Computed values

We ran r2SCAN+rVV10 on the reaction Mo(C6H6)* + H2 → MoH(C6H6)* + H* (with that H on an atom that held the fragment, with further changes of bonds) on amorphous Si3N4 with 4.3 NH2 and 4.3 NH per nm², carrying the product of Mo(C6H6)2 → Mo(C6H6)* + C6H6 (1.16 nm² cell) (remark: one patch of a glass that a learned potential made; the precursor's own reaction is doubtful; the slab has a lower form) and found that its Bader charge on the reacting N atom in the transition state is -2.19 e and its Bader charge on the reacting Mo atom in the transition state is 1.08 e.